Computed values

PtPd2LaSi in I4mm was studied in r²SCAN, where its B_0 equals 137 GPa. Within r²SCAN, AlInPd2Mg4 in P-6m2 is found to have a Re(ε) at 633 nm of -7.5 and an absorptive part ε_2 of the complex permittivity for 633 nm light of 22.